clean Ge(001)-2×1, reaction Sb(CH3)3(g) → Sb(CH3)2* + CH3* (dissociative adsorption; the two halves go to facing atoms of two dimer rows) at whichever two nearby dimer atoms give the lowest path (bare Ge and bare Ge), 2.56 nm² cell by r2SCAN+rVV10 (remark: this method missed its lab check on barriers) -> transition-state energy relative to the adsorbed state 1.15 eV, transition-state energy relative to the separated reactants -0.35 eV, activation energy of the reverse reaction 1.45 eV
amorphous SiO2 with 1.4 free OH per nm², etch step (*O)2SiF2 + HF(g) + H2O(g) → (*O)SiF3 + *OH + H2O(g) (HF breaking the Si-O back bond, with H2O as the proton's relay; once the site has reacted with 1 HF), at the Si that starts bonded to F at 1.58, F at 1.58, O at 1.59 and O at 1.61 Å, whose 1.61 Å bond breaks, 1.45 nm² cell by RPBE//r2SCAN+rVV10 (remark: r2SCAN+rVV10 missed its lab check on barriers; one patch of a glass that a learned potential made; one site of one small amorphous model; the surface is metastable, as it has a lower form) -> intrinsic activation barrier (referenced to the adsorbed reactants) 1.64 eV, transition-state energy relative to the separated reactants 0.99 eV, ΔE‡_rev (adsorbed products → TS) 1.79 eV
β-Si3N4(0001) slab covered with 6.0 Cl/nm² and 6.0 NH/nm², etch step (*N)2(*NH)SiCl + HF(g) → (*N)(*NH)SiClF + *NH (HF breaking the Si-N back bond (to *N)), 1.50 nm² cell by r2SCAN+rVV10 (remark: this method missed its lab check on barriers; a higher saddle may lie on the way) -> intrinsic activation barrier (referenced to the adsorbed reactants) 1.64 eV, transition-state energy relative to the separated reactants 1.47 eV, reverse barrier height 1.47 eV
otherwise H-covered Si(001)-2×1, reaction I* + H* → HI(g) (recombinative desorption) at the two atoms of one dimer (Si-I and Ge-H), 2.36 nm² cell by rev-vdW-DF2//r2SCAN+rVV10 (remark: r2SCAN+rVV10 missed its lab check on barriers; a lower path may exist; no saddle was found) -> activation energy 2.48 eV
otherwise H-covered Si(001)-2×1 with unrebonded SB steps, reaction SiCl3* + H* → SiCl2* + HCl(g) (elimination from an adsorbed fragment; the group's Cl leaves with the other site's H) at two neighbouring atoms of a step's edge (Si-SiCl3 and Si-H), 4.73 nm² cell by rev-vdW-DF2//r2SCAN+rVV10 (remark: not checked against measurements; a lower path may exist) -> activation energy 2.99 eV
hydroxylated α-Al2O3(0001), with 15.3 bridging OH per nm², reaction O-H* + CoCp(CO)2 → O-Co(CO)2* + CpH (first ligand exchange), 1.37 nm² cell by ωB97M-V//r2SCAN+rVV10 (remark: r2SCAN+rVV10 missed its lab check on barriers) -> transition-state energy relative to the adsorbed state 3.00 eV, transition-state energy relative to the separated reactants 2.16 eV, ΔE‡_rev (adsorbed products) 0.35 eV
Hf2Si2O5N2 in non-crystalline form, reaction Hf-O + NH3 → Hf-NH2 + H-O of one molecule with one Hf-O bond, at one 2.24 Å bond picked for a low transition state, with the attacked Hf bonded to 6 O, and the leaving O to 1 Si and 2 Hf at angles of 98° and 142° to the bond by r2SCAN+rVV10 (remark: barely checked against measurements; a learned potential made the glass; other bonds change too; probably about 0.2 eV too low, to judge by coupled cluster on molecules; the search is unsure in glasses with a metal; includes the molecule's move from another atom, where it may react more easily) -> energy barrier relative to the most stable pre-reaction complex at the bond 0.31 eV
clean InN(0001) with a 2×2 In-adatom reconstruction, reaction N2H4(g) → NH2* + NH2* (dissociative adsorption; NH2 goes to the In rest atom and NH2 to the In adatom) at an adatom and the nearest rest atom (bare In and bare In), 1.30 nm² cell by RPBE//r2SCAN+rVV10 (remark: r2SCAN+rVV10 missed its lab check on barriers; a structure isn't fully relaxed) -> transition-state energy relative to the adsorbed state 1.02 eV, activation energy of the reverse reaction 2.43 eV